First-principles data

Formula	Space group	Case	Method	Remark	Result
a 2-atom W cluster on α-cristobalite SiO2(101) with 2.4 OSiMe3 and 2.4 OH per nm²	-	unreacted with the surface	HSE06+D3(BJ)//r2SCAN+rVV10	the same calculation in r2SCAN+rVV10 missed its lab check; may include a change of the surface itself; an atom lies within the surface; rests on an intact structure that is metastable against reacting with the surface	energy of the heaped or upright form relative to the flat-lying form -0.07 eV
AlN	-	(Y_{Al}–Zn_{Al}) defect complex, charge +1, spin 1, about C1 symmetry, nucleus: Al with 4 N at 1.85 to 1.88 Å, 1.87 Å from the atom with the most spin	DD-PBE0 on HSE06 geometries	-	quadrupole coupling constant C_Q(²⁷Al) -5.13 MHz; ∫(ρ↑ − ρ↓) dV over the atom's Voronoi cell -0.004 electrons
reaction Mo(PhMe)2* → Mo(cyclo[C(CH2)CHCHCHCHCH])(PhMe)* + H* on Mo(110) precovered with 9.1 H per nm²	-	A = 1.75 nm²	harmonic transition-state theory on optB88-vdW//rev-vdW-DF2	the same calculation in rev-vdW-DF2 missed its lab check on clean surfaces' barriers; any barrier to entering the layer is left out; may be too fast, as any rise to the separated fragments isn't counted	decadic logarithm of the reactive sticking coefficient at 300 °C in the absence of blocking by the layer 0.0
amorphous indium zinc oxide with an atomic In:Zn ratio of 2:1	-	Zn atom (bonded to 4 O; 2.93 Å from the defect) at interstitial H (charge -1; as H on metal; nearest metals Zn at 1.6 Å, Zn at 1.8 Å, Zn at 2.9 Å, In at 2.9 Å and In at 3.1 Å)	LAK on r2SCAN geometries	such values missed their lab check; a learned potential made the glass; usually not the lowest form at this charge	C_Q (e²qQ/h) of ⁶⁷Zn -10.4 MHz
cubic CaF₂	-	(Na_{Ca}–Na_{Ca}) defect complex, lowest-energy configuration for each charge state	HSE06	the spin is unsure; the supercell may bias an open shell's anisotropy; not checked against measurements	(dE_f/dε_∥)_min over orientations, (001) biaxial strain, tension positive, q = +1, E_F = E_VBM -184 meV/%; maximum dE_f/dε over defect orientations for biaxial tensile strain in the (001) plane, q = +1, E_F at the VBM -3 meV/%; rate of change of the formation energy with uniaxial-stress tensile strain along [110], q = +1, Fermi energy at the valence band edge, lowest value over orientations -62 meV/%; maximum strain derivative of the defect formation energy over orientations, uniaxial tension along [110], charge state +1, Fermi level at the VBM 4 meV/%
a bilayer of boron phosphide on WSSe (Se-W-S from the bottom) in AbA Cb stacking	-	sites lettered from the bottom, anions in capitals, strained to a common lattice	LDA	not checked against measurements	absolute VBM position (referenced to the vacuum above) -5.376 eV; CBM energy referenced to the top-surface vacuum level -4.562 eV
Mo–O bond cleavage in MoO₂(OH)-OMoO₂OH (a cluster model of MoO₃) by F⁻ in aqueous solution	-	1 further explicit water, [etchant] = 1 M, path with the metal binding the incoming group first	r2SCAN-D4/SMD//B3LYP-D4	this method missed its lab check; includes the metal's uptake of water; the metal may hold too few waters; with so few waters the separated reactants lie too high, so the etchant seems too reactive; forms with a further bridge, which can be much lower, were left out	ΔG of the reactant complex vs. separated reactants (25 °C) -73.2 kJ mol⁻¹; free energy of TS1 (Mo–F formation with H transfer) relative to the isolated reactants at 25 °C -67.2 kJ mol⁻¹; relative Gibbs energy ΔG of the intermediate (bond uncleaved, incoming non-water group bound to the metal, 25 °C, separated reactants as zero) -91.5 kJ mol⁻¹; Gibbs free energy ΔG at 25 °C of the second transition state, involving cleavage of the Mo–O bond and 2 hydrogen transfers, referenced to infinitely separated reactants -65.8 kJ mol⁻¹; relative Gibbs energy of the post-reaction complex (25 °C, separated reactants as zero) -72.6 kJ mol⁻¹
amorphous indium zinc oxide with an atomic In:Zn ratio of 5:1	-	O atom (bonded to 3 In and 1 Zn; 3.06 Å from the defect) at interstitial H (charge -1; as H on metal; nearest metals In at 1.8 Å, In at 1.9 Å, In at 3.0 Å, In at 3.5 Å and Zn at 3.6 Å)	LAK on r2SCAN geometries	such values missed their lab check; a learned potential made the glass; usually not the lowest form at this charge	C_Q(¹⁷O) 1.60 MHz
InGaZnO4	P2/m	Li on Zn's site next to interstitial F, Ga and Zn ordered in rows, charge -1, spin 1/2, about C1 symmetry, nucleus: Zn with 5 O at 1.97 to 2.12 Å, 2.12 Å from the atom with the most spin	PBEsol on HSE06 geometries	-	⁶⁷Zn electric quadrupole coupling e²qQ/h 11.5 MHz; ∫(ρ↑ − ρ↓) dV over the atom's Voronoi cell 0.012 electrons
bare anatase TiO2(101)	-	Si atom (bonded to 3 H and N; one of 3 alike) of intact adsorbed trisilylamine, coverage 0.86 per nm²	r2SCAN ΔSCF on r2SCAN+rVV10 geometries	its lab check passed, but had no case like this; at best metastable, as a reacted form is lower	binding energy E_b of the silicon 2p3/2 level with respect to the vacuum level of the surface without adsorbates (calibrated to one measured line) 106.84 eV
OH/H-terminated Ge(100)-(2×1) (one of each per dimer, all OH on the same side of the dimer row)	-	C atom (in C9H21O3Ti; bonded to H, O and 2 C; one of 3 alike) of the adsorbed product of the step O-H* + Ti(OiPr)4 → O-Ti(OiPr)3* + iPrOH, at a coverage of 0.78/nm²	r2SCAN ΔSCF on r2SCAN+rVV10 geometries	not checked against measurements; the product may have lower forms	core-level C 1s binding-energy shift (relative to C bonded to H, O and 2 C in gaseous Ti(OiPr)4) -0.48 eV; initial-state part of the C 1s shift (relative to C bonded to H, O and 2 C in gaseous Ti(OiPr)4) 0.50 eV; final-state (screening) part of the C 1s shift (relative to C bonded to H, O and 2 C in gaseous Ti(OiPr)4) -0.98 eV
baddeleyite-type HfO₂	-	(In_{Hf}–Zr_{Hf}) defect complex, charge 0, spin 1/2, about C1 symmetry, nucleus: O with 2 Hf at 2.07 to 2.11 Å, 1 O at 2.33 Å and 1 In at 2.49 Å, with the most spin	HSE06	-	¹⁷O A-tensor eigenvalue of smallest magnitude 49.6 MHz; principal component of A(¹⁷O) with the second-largest magnitude 51.3 MHz; largest-magnitude principal value of the ¹⁷O hyperfine tensor -246 MHz; core correction A_1c to the ¹⁷O Fermi-contact hyperfine coupling 84.6 MHz
TDMAHf + clean ZrN(100) adsorption system	-	molecularly adsorbed at 0.73 per nm²	rev-vdW-DF2	-	closest bonding distance of adsorbate Hf to surface N 2.35 Å
Si3Ge (P-4m2) with Pb on 6.25% of the Ge sites (7.5×10²⁰ cm⁻³)	-	ordered alloy, periodic array of neutral dopants, at the undoped r2SCAN lattice, no spin-orbit coupling	HSE06 on r2SCAN geometries	not checked against measurements	energy of the conduction valley at 0.33 of the way from Γ to Z relative to the band edge in the undoped host 0.179 eV; doping-induced change in the energy of the conduction valley at 0.33 of the way along Γ→Z relative to the CBM 0.044 eV
excess nitrogen atom in a-Ti₃₅Si₂₂N₄₃	-	one simulation cell, top saddle of the lowest-energy percolating diffusion path, with Si at 1.71 Å, Ti at 1.92 Å and Ti at 2.15 Å, ZPE neglected	r2SCAN	not checked against measurements; a most stable site has a host atom moved to another place, and a lower one may have been missed; exchange with the host's own atoms wasn't searched, and may be easier; for H in metallic glasses such barriers are mostly above the measured ones; a learned potential made the glass	E_a,diff 3.24 eV
NbB₂	P6/mmm, no. 191	Re diffusion by exchange with a vacancy, replacing niobium, with a niobium-site vacancy as its partner	r2SCAN	-	Q_B(Re, TS) from Bader charge analysis 0.27 e; magnetic moment of Re at the transition state 0 μB; defect relaxation volume in the saddle-point configuration 2.0 Å3; shortest Re–B separation in the transition-state geometry 2.18 Å; shortest Re–Nb separation in the transition-state geometry 2.59 Å